LC-ωPBE-D3(BJ)/SMD//B3LYP-D4 run on aqueous Si-O scission with HF as the etching species (Si(OH)2F-OSi(OH)3 cluster for SiO2), 1 extra explicit H2O, 1 M etchant, associative mechanism (remark: this method missed its lab check) finished: Gibbs energy of the reactant complex relative to the separated reactants (25 °C) = 24.2 kJ/mol, Gibbs energy of the first transition state relative to the separated reactants (Si-F forms and H transfer, 25 °C) = 48.4 kJ/mol, Gibbs energy of the first intermediate relative to the separated reactants (adduct, 25 °C) = 36.7 kJ/mol, Gibbs energy of the second intermediate relative to the separated reactants (adduct, 25 °C) = 23.1 kJ/mol, Gibbs energy of the third transition state relative to the separated reactants (2 H transfers, 25 °C) = 58.4 kJ/mol, Gibbs energy of the third intermediate relative to the separated reactants (adduct, 25 °C) = 36.8 kJ/mol
r²SCAN molecular dynamics run on H/Si(100)-(2×1) (two H per dimer, one on each atom), one impact of a neutral 50 eV Ar atom, incident at 55° from the normal, on a line that passes 1.74 Å from H 1.4 Å above the top and 0.54 Å from H 1.4 Å above the top, slab at 0 K (remark: not checked against measurements; a longer run might end differently; one trajectory, not a mean) finished: number of the slab's bonds left broken = 0.00
DD-PBE0 on HSE06 geometries run on 4H-SiC, complex of a chlorine substitutional on carbon and a titanium substitutional on silicon (Cl_C–Ti_Si), S = 1/2 defect in 4H, Q = +2, occupying C_k and Si_k, ~Cs symmetry finished: net spin on all the C atoms = 0.13 electrons, net spin on all the Cl atoms = 0.03 electrons, net spin on all the Si atoms = 0.13 electrons, net spin on all the Ti atoms = 0.70 electrons
BEEF-vdW on rev-vdW-DF2 geometries run on clean NiAl(110) surface, ordered monolayer of the thiol C6H6S (R-SH → RS* + ½ H2, R = phenyl), molecular coverage 3.46 nm⁻², 2 per periodic cell (remark: this kind of calculation missed its lab check; such changes were mostly too negative) finished: change in work function on coating = -1.06 eV
r²SCAN+rVV10 run on clean (110) surface of molybdenum, band of the symmetric C-H stretch of CH2 bonded to C and S (one mode per cell) at the reacting site after the step EtSH → SEt* + H* (EtSH dissociates at a bond to H), slab model with a cell area of 1.1 nm² (remark: not checked against measurements; the product may have lower forms) finished: infrared intensity (per cell, field normal to the surface) = 1.6 km/mol
HSE06 run on monoclinic ZrO2, complex of a fluorine substitutional on oxygen and a hafnium substitutional on zirconium (F_O–Hf_Zr), defect charge 0, S = 1/2, O position (3 × Zr, d_avg = 2.09 Å), ~C1 point symmetry finished: net spin on all the F atoms = 0.05 electrons, net spin on all the Hf atoms = 0.00 electrons, net spin on all the O atoms = 0.26 electrons, net spin on all the Zr atoms = 0.69 electrons
HSE06 run on monoclinic Ga2O3, complex of a gallium monovacancy and the hydrogen interstitial (V_Ga–H_i), Ga sublattice position coordinated by 4 O atoms, mean separation 1.84 Å, total spin magnetization 1 μB (charge state +1), 2 μB (charge state 0), metastable state of the +1 defect (remark: may be a broken-symmetry spin state; one charge is never the lowest (negative U); the spin is unsure; the host also self-traps holes; such energies were too low in their lab check) finished: vertical photoionization energy (hole release from charge +1) = 2.21 eV
r²SCAN+rVV10 run on RuAl(110), terrace coverage 1.0 Cl/nm², etch step *Ru + *Cl → RuCl(g) (the Ru is an adatom, and takes Cl from the terrace), in-plane supercell area: 1.00 nm2 (remark: not checked against measurements; r2SCAN+rVV10's magnetism here may be an artefact; the open-shell product is less sure) finished: reaction energy (to the separated products) = 5.23 eV
PBEsol on HSE06 geometries run on wurtzite AlN, potassium substitutional on aluminum (K_Al), charge state +1, total spin 3/2, approximate point group C3v (remark: a state with opposed spins is lower; the ground state is unsure) finished: net spin on all the Al atoms = 0.05 electrons, net spin on all the K atoms = 0.14 electrons, net spin on all the N atoms = 2.81 electrons
HSE06 run on interstitial oxygen near the interfaces of SiO2 with the two polar faces of Al0.25Ga0.75N, 5.1 Å into the Al0.25Ga0.75N from interface 2, the N face, (000-1), of Al0.25Ga0.75N against SiO2, bonded to 2 Al + 2 Ga at charge +2, bonded to 3 Al at charge -2 (remark: one site in one model; not converged with the cell's size; this method missed its lab check; includes rebonding) finished: mass-weighted displacement ΔQ between the charge states (0/-2) = 10.9 amu^½ Å
r²SCAN run on a-In-Zn-O (cation ratio In:Zn = 1:1), O atom (bonded to 2 In and 2 Zn; 3.25 Å from the defect) at interstitial H (charge -1; as a hydroxyl; nearest metals In at 2.5 Å, In at 2.5 Å, In at 2.7 Å, Zn at 2.8 Å and In at 2.9 Å) (remark: such values missed their lab check; a learned potential made the glass; it may ionize in a larger cell; metals trap two of the electrons, and in HSE06 such forms are almost never as stable as charge +1) finished: quadrupole coupling C_Q of ¹⁷O = 2.53 MHz, field-gradient asymmetry η = 0.14
optB88-vdW//rev-vdW-DF2 run on reaction Ru(dmpd)2* → Ru(CH3C(CH)CHC(CH2)CH3)(dmpd)* + H* on Ru(0001) precovered with 5.0 H per nm², 1.59 nm² cell, dmpd: 2,4-dimethylpentadienyl (remark: the same calculation in rev-vdW-DF2 missed its lab check on clean surfaces' barriers; the search may have missed a lower arrangement of the layer; any barrier to entering the layer is left out) finished: energy of the transition state relative to the gas-phase reactant = -1.03 eV